Calculations on the O vacancy in monoclinic ZrO₂ (P2₁/c) (charge -1, spin 1/2, on the O site with 4 Zr at a mean 2.21 Å, about C1 symmetry, nucleus: Zr with 6 O at 2.07 to 2.26 Å, 3.43 Å from the atom with the most spin) with r2SCAN on HSE06 geometries (remark: not checked against measurements) yield an e²qQ/h (⁹¹Zr) of -35.3 MHz.